HoCu4In (F-43m)
functional: r²SCAN
remark: 4f moments left out
total magnetic moment per atom: 0.0 μ_B/atom

Cu2PtI4 (P-1)
functional: HSE06+D3
V/N: 28 Å3/atom

Cs2HgPdF6 (Fm-3m), transition: Néel
functional: r2SCAN fit to orders, Monte Carlo
Néel temperature from energy mapping: 53 K

TlAuSe2 (Pmmm)
functional: HSEsol
calculated bandgap: 0.0 eV

LaY2Ge6 (P-4m2)
functional: the RPA on formation and cohesion (on PBEsol's orbitals)
formation energy in the random phase approximation: -0.65 eV atom⁻¹

Sc3Pt4Al2 (P-62m)
functional: r²SCAN
total magnetic moment per atom: 0.0 μ_B/atom

LiMnF4 (C2/c)
functional: r2SCAN+U+rVV10
largest atomic magnetic moment: 3.24 Bohr magnetons
saturation magnetization: 0.00 T
energy of the lowest non-ferromagnetic order relative to the ferromagnetic state: -8.8 meV per magnetic atom

Mg4Ni5Si3 (Amm2)
functional: r²SCAN
volumetric mass density: 5.01 g/cm3
energy above the lowest-energy combination of other phases: 22 meV/atom
cohesive energy: 4.10 eV atom⁻¹
total density of states (TDOS) at EF: 0.45 per eV per atom

bismuth tellurobromide (BiTeBr) (P3m1)
functional: r2SCAN+D4
volumetric mass density: 6.48 g/cm3
energy above the lowest-energy combination of other phases: -38 meV/atom
experimental value: density = 6.65 g/cm³

MnReI6 (P-62m)
functional: r2SCAN+U+rVV10
volumetric mass density: 5.81 g/cm3
energy above the lowest-energy combination of other phases: 54 meV/atom

NaBa2ReH6 (Fm-3m)
functional: r²SCAN
V/N: 14 Å3/atom

Gd2Co2Ru3Ga9 (I4/mmm)
functional: r²SCAN
formation energy: -0.5 eV atom⁻¹